{"formula": "MgLiBi(1 1 0) slab", "sg": "F-43m", "case": "9.2 Å film", "xc": "r²SCAN", "remark": "doubtful: the cells may differ in a second way, such as a distortion that only some of them made, so their differences needn't come from the stated change", "computed smallest valence-to-conduction band gap at the same k-point [eV]": 1.196, "experiment": "bulk MgLiBi (antifluorite type, F-43m): band gap 0.4 eV"}
{"formula": "monoclinic gallium telluride", "sg": "C2/m", "xc": "HSE06@PBE", "computed smallest valence-to-conduction band gap at the same k-point [eV]": 1.306, "experiment": "band gap 1.8 eV (layered, 0 K)"}